formula  space group  system  expt.  method  result
magnesium yttrium selenide (MgY4Se7)  Cm, no. 8  -  -  MACE-MPA-0 (machine-learned potential)  isotropic shear modulus μ (Hill approximation) 29.70 GPa; Young's modulus E in the Hill approximation 76.18 GPa; Hill-averaged Poisson ratio 0.283; polycrystalline longitudinal elastic wave velocity vl 4.395 km s⁻¹; isotropic aggregate VS 2.419 km s⁻¹; Debye temperature (elastic) 272.9 K
orthorhombic SnSe  Pnma, no. 62  +2.25% shear strain between [010] and [100]  -  rVV10  strain energy per atom 0.363 meV atom⁻¹; shear stress 0.179 GPa
PbAg2Se2  P-3m1  -  -  DFT (r2SCAN)  average volume per atom 24.6 Å^3/atom
SbO2At  Cmcm, no. 63  +2% biaxial strain in the (001) plane, other dimensions held  -  r2SCAN+D3(BJ)  mean NN distance 2.317 Å; shortest center-to-vertex distance in the Sb coordination polyhedron 1.976 Å; longest Sb bond length in the first coordination shell 2.109 Å
K2NaLiZn2O4  Cm, no. 8  -  -  MACE-MPA-0 (machine-learned potential)  average volume per atom 15.1 Å^3/atom
magnesium zinc selenide (MgZn2Se3)  P-4m2, no. 115  -  -  DFT (r2SCAN)  CBM effective mass 0.16 m_e
SbNbO4  Cmc2_1, no. 36  +0.8% biaxial strain in the (001) plane  -  DFT (PBEsol)  strain energy per atom 1.188 meV atom⁻¹; mean biaxial stress (tension positive) 1.712 GPa
ZnCo3Al2  P4/mmm  -  -  DFT (r2SCAN)  ρλ figure of merit for c-axis transport 20.93 10⁻¹⁶ Ω m²
TaW2Mo2 intermetallic  I4/mmm, no. 139  -  -  DFT (PBEsol)  resistivity–mean free path product in the basal plane 10.57 10⁻¹⁶ Ω m²; ρλ figure of merit for c-axis transport 12.00 10⁻¹⁶ Ω m²; Hill-averaged Poisson ratio 0.299; polycrystalline longitudinal elastic wave velocity vl 5.434 km s⁻¹; isotropic aggregate VS 2.908 km s⁻¹; Debye temperature (elastic) 384.6 K
BaSiCl6  Fm-3m, no. 225  -  -  MS-PBEl  average volume per atom 37.4 Å^3/atom
BaMgAu2Ga intermetallic  I-4m2, no. 119  -  -  hybrid DFT (HSE06)  mean density of states in a window of roughly ±0.2 eV centred on EF 0.410 states/eV per atom
YAsO3  R3m  -  -  DFT (PBEsol)  bulk modulus B 73 GPa
In2Ga3P4Sb  R3m  +1.6% biaxial strain in the (0001) plane  -  PET-MAD-S 1.6 (machine-learned potential)  average volume per atom 24.7 Å^3/atom
GeSi7  P-4m2, no. 115  -  -  DFT (PBEsol)  wavenumber of the lowest-lying optical phonon at the Brillouin zone centre (negative if imaginary) 101.2 cm-1; direction-averaged lattice contribution to the thermal conductivity at 300 K 54.33 W/m·K; κph(300 K) perpendicular to the c axis 59.93 W/m·K; c-axis κ_lat at 300 K 43.13 W/m·K; average κL at 300 K (isotopically pure) 59.05 W/m·K
NiAl  P6/mmm  -  NiAl (CsCl structure, Pm-3m): band gap 0 eV (metallic, no gap)  hybrid DFT (HSE06)  calculated energy gap 0.00 eV
Cu4Ta3NbO12  C2  -  -  DFT (PBEsol)  total (electronic + ionic) dielectric constant 14.5